Computed values

Task: estimate the PBEsol result for KLaMoO4 [P4/nmm].
Answer: DOS near EF (about ±0.4 eV) 0.467 states/eV per atom, spin polarization near the Fermi level 36.94 %, Hill shear modulus 43.78 GPa, aggregate Young's modulus Y (VRH) 114.4 GPa, elastic stiffness coefficient c11 203.8 GPa and elastic stiffness coefficient c12 52.66 GPa

Task: estimate the PBEsol result for Co3Cu3Sn2 [Amm2] (-4.5% biaxial strain in the (001) plane, other dimensions held).
Answer: net spin moment 0.2 μB per atom

Q: What does LDA give for In3AsSb2 [I4/mmm] (-4.5% biaxial strain in the (001) plane) (remark: doubtful: the k-mesh, or the interpolation on it, may be too coarse)?
A: The DOS near EF (about ±0.2 eV) is 0.569 states/eV per atom.

Task: estimate the WC result for Rb4SnO4 [P-1].
Answer: average electron effective mass 0.41 mₑ

Q: What does PBE give for HfZr2TiO8 [Cm] (uniaxially strained by +2.25% along [100])?
A: The lattice parameter a is 11.45 Å, the b lattice parameter is 3.949 Å, the c is 7.879 Å, the mass density is 5.381 g/cm^3, the mean NN distance is 2.017 Å and the shortest O nearest-neighbour distance is 1.925 Å.

Q: What does PBE give for Cu2NiAg [F-43m] (at 10 GPa)?
A: The computed bandgap energy is 0.0 eV.

As measured, SrTiO3 (Pm-3m) has a = 3.9 Å (cubic perovskite, ceramic, 298 K, powder XRD) and a density of 5.122 g/cm³ (293 K).
Task: estimate the PBE result for cubic SrTiO3 [Pm-3m].
Answer: lattice parameter a 3.942 Å, mass density 4.972 g/cm^3, mean NN distance 2.135 Å, shortest Ti nearest-neighbour distance 1.971 Å and maximum distance from Ti to its first-shell neighbors 1.971 Å

Task: estimate the PBE+D4 result for Ga4AlP2As3 [R3m] (-0.75% equibiaxial strain in (0001)).
Answer: V/N 22 Å³ per atom

Q: What does PBE give for hexagonal close-packed osmium?
A: The DOS near EF (about ±0.2 eV) is 0.595 states/eV per atom and the average band velocity magnitude at EF is 7.750 10⁵ m/s.

Task: estimate the HSE06@PBE result for InB5N6 [P-62m] (P = 2 GPa).
Answer: computed bandgap energy 3.4 eV

Task: estimate the SevenNet-l3i5 (machine-learned potential) result for Cu6PdSn [P4/mmm] (remark: without LO-TO splitting).
Answer: highest optical phonon frequency at Γ 224 cm⁻¹

Task: estimate the PBE result for La4Y2O9 [C2/m] (P = 10 GPa).
Answer: hole conductivity effective mass (directional harmonic mean) 1.696 mₑ